Simulation summary

## Cd2SrBr6 (space group P-62m)
vdW-DF3-opt1 results
formation energy: -1.40 eV atom⁻¹

## LuRu2B2 (space group I4/mmm)
DFT-PBEsol results
incompressibility: 63 GPa